Simulation summary

Task: estimate the r2SCAN result for ScZrCSe (P-6m2).
Answer: average imaginary part of the interband relative permittivity (800–2500 nm) 4.9

Task: estimate the r2SCAN result for MgIrIn4 (I4/mcm).
Answer: average imaginary part of the interband relative permittivity (800–2500 nm) 36

Q: What does r2SCAN give for TbNiIn (P-62m)?
A: The average imaginary part of the interband relative permittivity (800–2500 nm) is 27.

Task: estimate the r2SCAN result for LaSc5Ru4 (P4/mmm).
Answer: average imaginary part of the interband relative permittivity (800–2500 nm) 31

Task: estimate the r2SCAN result for La2Pt4GeP3 (P-4m2).
Answer: average imaginary part of the interband relative permittivity (800–2500 nm) 23

Q: What does r2SCAN give for Hf4CoZn3 (P4/mmm)?
A: The average imaginary part of the interband relative permittivity (800–2500 nm) is 28.

Task: estimate the r2SCAN result for Co2Ni5Ir (Immm).
Answer: average imaginary part of the interband relative permittivity (800–2500 nm) 58

Task: estimate the r2SCAN+rVV10 result for La4CBi2 (I4/mmm).
Answer: average imaginary part of the interband relative permittivity (800–2500 nm) 13

Q: What does r2SCAN give for Y2RhAgC (P4/mmm)?
A: The average imaginary part of the interband relative permittivity (800–2500 nm) is 22.

Task: estimate the r2SCAN result for GdCo2Si2 (I4/mmm).
Answer: average imaginary part of the interband relative permittivity (800–2500 nm) 35

Q: What does r2SCAN give for YbAuSi (Imm2)?
A: The average imaginary part of the interband relative permittivity (800–2500 nm) is 29.

Task: estimate the r2SCAN+rVV10 result for Ta2RhS6 (C2/m).
Answer: average imaginary part of the interband relative permittivity (800–2500 nm) 6.7

Q: What does r2SCAN+rVV10 give for Th2OsI2 (R-3m)?
A: The average imaginary part of the interband relative permittivity (800–2500 nm) is 12.

Q: What does r2SCAN+rVV10 give for Sr2YZrAs4 (P2/m)?
A: The average imaginary part of the interband relative permittivity (800–2500 nm) is 13.

Q: What does r2SCAN+rVV10 give for YIn2GeTe4 (P2/m)?
A: The average imaginary part of the interband relative permittivity (800–2500 nm) is 12.

Q: What does r2SCAN give for ZrNbCu2Ge4 (P4mm)?
A: The average imaginary part of the interband relative permittivity (800–2500 nm) is 31.

Q: What does r2SCAN give for Sc2GaGe2 (Immm)?
A: The average imaginary part of the interband relative permittivity (800–2500 nm) is 29.

Task: estimate the r2SCAN result for Cu4Au5Ga (P4/mmm).
Answer: average imaginary part of the interband relative permittivity (800–2500 nm) 23

Q: What does r2SCAN give for LaPtGa2Si (I4mm)?
A: The average imaginary part of the interband relative permittivity (800–2500 nm) is 35.

Q: What does r2SCAN give for La2MgPd3P4 (P-4m2)?
A: The average imaginary part of the interband relative permittivity (800–2500 nm) is 21.

Q: What does r2SCAN give for Sc4TiRh5 (P4/mmm)?
A: The average imaginary part of the interband relative permittivity (800–2500 nm) is 39.

Q: What does r2SCAN+rVV10 give for Y5BiTe4 (I4/mmm)?
A: The average imaginary part of the interband relative permittivity (800–2500 nm) is 4.0.

Task: estimate the r2SCAN result for Zr3RhAl3Ge2 (P-62m).
Answer: average imaginary part of the interband relative permittivity (800–2500 nm) 30

Q: What does r2SCAN give for LaPdAu3 (P21/m)?
A: The average imaginary part of the interband relative permittivity (800–2500 nm) is 40.

Task: estimate the r2SCAN result for TaP (P-6m2).
Answer: average imaginary part of the interband relative permittivity (800–2500 nm) 17

Task: estimate the r2SCAN result for La2Rh3 (Fdd2).
Answer: average imaginary part of the interband relative permittivity (800–2500 nm) 41

Task: estimate the r2SCAN result for La6C2NF3 (C2/m).
Answer: average imaginary part of the interband relative permittivity (800–2500 nm) 12

Q: What does r2SCAN give for Cu3Ag (C2/m)?
A: The average imaginary part of the interband relative permittivity (800–2500 nm) is 4.3.

Task: estimate the r2SCAN result for ScCuSn (P63mc).
Answer: average imaginary part of the interband relative permittivity (800–2500 nm) 14

Task: estimate the r2SCAN result for Sc2ZrP2 (P4/mbm).
Answer: average imaginary part of the interband relative permittivity (800–2500 nm) 25

Q: What does r2SCAN give for Fe3GaSn2 (P6/mmm)?
A: The average imaginary part of the interband relative permittivity (800–2500 nm) is 27.

Task: estimate the r2SCAN result for CuAg8Zn2 (C2/m).
Answer: average imaginary part of the interband relative permittivity (800–2500 nm) 13